Calculated properties

Within r2SCAN molecular dynamics, the recoil ejection of SiHF from the surface of Si(110), with one H on each top Si atom, then modified (added HF: 0.8 per nm²) (kick along the outward normal to the group SiHF as a whole, which has 2 Si-Si bonds to the surface and whose Si lies 1.45 Å below the highest atom, 1.25 nm² cell at 0 K, one trajectory after a recoil of 6.557 eV) is found to have a Δz(SiHF, t = 10.3 fs) of 0.520 Å, a Δz(SiHF, t = 22.3 fs) of 1.05 Å, a Δz(SiHF, t = 35.8 fs) of 1.53 Å, a Δz(SiHF, t = 55.3 fs) of 2.01 Å and a Δz(SiHF, t = 86.8 fs) of 2.51 Å.